Calculated properties

[LDA] monoclinic Hf1 S4 V1 (C2/m, #12): density of states within about 0.2 eV of the Fermi level = 0.587 states/eV per atom, spin polarisation near the Fermi level = 75.22 %, largest spin moment on one atom = 0.872 μB
[LDA] orthorhombic CTe2 (carbon ditelluride) (Pbcn, #60), at 1 GPa: calculated band gap = 0.17 eV
[MACE-MPA-0+D3(BJ) (machine-learned potential)] YBr3 (R-3): elastic constant C44 = 5.37 GPa, Poisson's ratio (Hill average) = 0.268
[LDA] tetragonal Bi1 Ca4 N2 Sb1 Zn2 (I4/mmm, #139): density of states within about 0.4 eV of the Fermi level = 0.129 states/eV per atom
[SevenNet-l3i5 (machine-learned potential)] orthorhombic Al1 Ca8 Cd1 Mg6 (Cmmm, #65): shear modulus (Hill average) = 10.71 GPa, Young's modulus (Hill average) = 28.37 GPa, Poisson's ratio (Hill average) = 0.325, longitudinal speed of sound in a polycrystal = 4.431 km/s, transverse speed of sound in a polycrystal = 2.257 km/s, elastic Debye temperature = 242.6 K
[r2SCAN+SOC] monoclinic Au1 Cu1 Pd4 Sn4 (Pm, #6): density of states within about 0.2 eV of the Fermi level = 0.323 states/eV per atom
[PBEsol] cubic Au1 Pd1 (Fd-3m, #227) (remark: doubtful: the k-mesh, or the interpolation on it, may be too coarse): density of states within about 0.4 eV of the Fermi level = 0.836 states/eV per atom
[MACE-MPA-0 (machine-learned potential)] Cd3Be2SSe4 (R3m): lowest optical phonon at the zone centre (negative if imaginary) = 23.34 cm⁻¹